Simulation summary

Boron atoms inserted at random interstitial positions in elemental ruthenium [P6$_3$/mmc] (6.2 per 100 lattice sites) was studied in DFT (PBEsol), where its typical nearest-neighbor distance d(B–B) equals 3.29 Å, its typical distance d(B–Ru) to the closest Ru atom equals 2.01 Å and its typical nearest-neighbor distance d(Ru–Ru) equals 2.59 Å.
Within DFT (PBEsol), boron atoms inserted at random interstitial positions in titanium [P6$_3$/mmc] (12.0 per 100 lattice sites) (remark: the lattice partly rebuilt itself on relaxing; a cell changed shape, which a film might not allow) is found to have a typical nearest-neighbor distance d(B–B) of 3.50 Å, a typical distance d(B–Ti) to the closest Ti atom of 2.17 Å and a typical nearest-neighbor distance d(Ti–Ti) of 2.70 Å.
Randomly distributed substitutional B on Si sites in tungsten silicide [I4/mmm] (12.2 per 100 lattice sites, or 18% of the Si sites) was studied in DFT (PBEsol), where its typical nearest-neighbor distance d(B–B) equals 2.72 Å, its typical distance d(B–W) to the closest W atom equals 2.44 Å, its typical distance d(B–Si) to the closest Si atom equals 2.46 Å, its typical nearest-neighbor distance d(W–W) equals 3.09 Å, its typical distance d(W–Si) to the closest Si atom equals 2.52 Å and its typical nearest-neighbor distance d(Si–Si) equals 2.56 Å.
Within DFT (PBEsol), boron atoms inserted at random interstitial positions in elemental rhodium [Fm$\bar{3}$m] (5.8 per 100 lattice sites) is found to have a typical nearest-neighbor distance d(B–B) of 3.56 Å, a typical distance d(B–Rh) to the closest Rh atom of 2.02 Å and a typical nearest-neighbor distance d(Rh–Rh) of 2.61 Å.
Boron atoms inserted at random interstitial positions in molybdenum [Im$\bar{3}$m] (3.0 per 100 lattice sites) was studied in DFT (PBEsol), where its typical nearest-neighbor distance d(B–B) equals 4.95 Å, its typical distance d(B–Mo) to the closest Mo atom equals 2.00 Å and its typical nearest-neighbor distance d(Mo–Mo) equals 2.67 Å.
Randomly distributed substitutional B on C sites in tungsten monocarbide [P$\bar{6}$m2] (2.9 per 100 lattice sites, or 6% of the C sites) was studied in DFT (PBEsol), where its typical nearest-neighbor distance d(B–B) equals 5.19 Å, its typical distance d(B–C) to the closest C atom equals 2.83 Å, its typical distance d(B–W) to the closest W atom equals 2.20 Å, its typical nearest-neighbor distance d(C–C) equals 2.83 Å, its typical distance d(C–W) to the closest W atom equals 2.19 Å and its typical nearest-neighbor distance d(W–W) equals 2.83 Å.
Within DFT (PBEsol), randomly distributed substitutional B on Si sites in nickel disilicide [Fm$\bar{3}$m] (5.8 per 100 lattice sites, or 9% of the Si sites) is found to have a typical nearest-neighbor distance d(B–B) of 3.62 Å, a typical distance d(B–Ni) to the closest Ni atom of 2.22 Å, a typical distance d(B–Si) to the closest Si atom of 2.52 Å, a typical nearest-neighbor distance d(Ni–Ni) of 3.68 Å, a typical distance d(Ni–Si) to the closest Si atom of 2.28 Å and a typical nearest-neighbor distance d(Si–Si) of 2.63 Å.